Computed values

1. ZnGaAsS (R3m, No. 160), nitrogen replacing arsenic: the study of a defect (r2SCAN, against HSE06's band edges) formation energy of the defect with the Fermi level at mid-gap, under growth conditions that favour it 1.13 eV
2. Y₁₁TaF₃₆ (C2, No. 5): r2SCAN ρ_calc 5.56 g/cc, ΔE vs. competing phases 82 meV per atom, cohesion energy 6.06 eV/atom